DFT results

formula & system & theory & remark & result \\
\hline
the reaction cyclo[C(CH3)N(CH3)SiHN(CH3)]* → cyclo[C(CH3)N(CH3)SiN(CH3)]* + H* on Ir(111) & - & r2SCAN+rVV10//rev-vdW-DF2 & the same calculation in rev-vdW-DF2 missed its lab check & E$_{TS}$ − E$_{IS}$, with the adsorbed reactant as initial state 1.18 eV \\
dissociation of adsorbed AlClI$_{2}$ into adsorbed AlClI and I on the Al/Ir-terminated IrAl(110) surface & - & rev-vdW-DF2 & this method missed its lab check & E$_{TS}$ − E$_{IS}$, with the adsorbed reactant as initial state 0.03 eV; apparent activation energy relative to the gas-phase reactant -3.18 eV \\
IrSi(011) surface reaction cyclo[CH$_{2}$CH$_{2}$CH$_{2}$CH$_{2}$CH$_{2}$CH$_{2}$CHCH]* → cyclo[CH$_{2}$CH$_{2}$CH$_{2}$CHCH$_{2}$CH$_{2}$CHCH]* + H* (silicon termination, unit cell with b < a < c) & - & RPBE//rev-vdW-DF2 & - & E$_{TS}$ − E$_{IS}$, with the adsorbed reactant as initial state 2.20 eV; apparent activation energy relative to the gas-phase reactant 2.09 eV \\
dissociation step CH$_{2}$NH$_{2}$(a) → CH$_{2}$(a) + NH$_{2}$(a) on the Si-terminated C49-TiSi$_{2}$(021) slab (bulk cell with a < c < b) & - & RPBE//rev-vdW-DF2 & - & E$_{TS}$ − E$_{IS}$, with the adsorbed reactant as initial state 1.60 eV \\
the reaction Al(C2H5)3Cl* → Al(C2H5)3* + Cl* on Al/Co-terminated CoAl(110) & - & r2SCAN+rVV10//rev-vdW-DF2 & the same calculation in rev-vdW-DF2 missed its lab check; the slab's lower magnetic state isn't used & E$_{TS}$ − E$_{IS}$, with the adsorbed reactant as initial state 0.02 eV \\
reaction OH* → H* + O* on Si-terminated tetragonal MoSi2(112) precovered with 7.3 O per nm² & 1.24 nm² cell & RPBE//rev-vdW-DF2 & the surface itself rearranges; the layer rearranges into a lower form than its reference; the layer has a lower arrangement that the search missed; counts from the reactant's rearranged layer; may include a further rebuilding of the surface & E$_{TS}$ − E$_{IS}$, with the adsorbed reactant as initial state 0.47 eV; reverse activation barrier from the separately adsorbed products 1.57 eV \\
dissociation of adsorbed MoO$_{2}$Cl$_{2}$ into adsorbed MoO$_{2}$Cl and Cl on H-precovered Mo(110) (5.3 H atoms per nm²) & 1.12 nm² cell & rev-vdW-DF2 & this method missed its lab check on clean surfaces' barriers; it may split as it lands & E$_{TS}$ − E$_{IS}$, with the adsorbed reactant as initial state 0.44 eV \\
SiN* → N* + Si* on the Si-terminated (10$\bar{1}$2) surface of NbSi$_{2}$ & - & rev-vdW-DF2 & this method missed its lab check & E$_{TS}$ − E$_{IS}$, with the adsorbed reactant as initial state 1.07 eV \\
reaction Rh(acac)(cod)* → Rh(acac)* + cod* on Rh(111) & acac: acetylacetonate, cod: 1,5-cyclooctadiene & optB88-vdW//rev-vdW-DF2 & the same calculation in rev-vdW-DF2 missed its lab check; the path may rise further; only an estimate, as no saddle converged & E$_{TS}$ − E$_{IS}$, with the adsorbed reactant as initial state 1.64 eV; apparent activation energy relative to the gas-phase reactant -1.10 eV \\
dissociation of adsorbed CH$_{3}$C(C)CHC(CH$_{2}$)CH$_{2}$ into adsorbed CH$_{3}$C(C)CC(CH$_{2}$)CH$_{2}$ and H on Ru(10$\bar{1}$5) & - & optB88-vdW//rev-vdW-DF2 & the same calculation in rev-vdW-DF2 missed its lab check & E$_{TS}$ − E$_{IS}$, with the adsorbed reactant as initial state 0.85 eV \\
the reaction MoF5* → MoF4* + F* on Si-terminated Mo3Si(110) & - & r2SCAN+rVV10//rev-vdW-DF2 & the same calculation in rev-vdW-DF2 missed its lab check; further bonds break past the saddle & E$_{TS}$ − E$_{IS}$, with the adsorbed reactant as initial state 0.23 eV; apparent activation energy relative to the gas-phase reactant -2.90 eV \\
CH$_{3}$C(CH$_{2}$)NCCHN* ⟶ CH$_{2}$C(CH$_{2}$)NCCHN* + H* at the Ni-terminated (100) facet of δ-phase Ni$_{2}$Si (lattice constants b < a < c) & - & rev-vdW-DF2 & this method missed its lab check & E$_{TS}$ − E$_{IS}$, with the adsorbed reactant as initial state 0.72 eV \\